At the DFT-PBE level, tetragonal HgFeCsAs [P4/nmm, #129] shows a ΔE_f of -0.27 eV atom⁻¹.